Calculated properties

formula & symmetry & theory & partial DOS of Rh 4d states at E$_F$ per eV and Rh atom & partial DOS of In 5s states at E$_F$ per eV and In atom & partial DOS of In 5p states at E$_F$ per eV and In atom \\
\hline
LiRhIn2 & Fm-3m & r2SCAN meta-GGA & 0.52 & 0.045 & 0.35 \\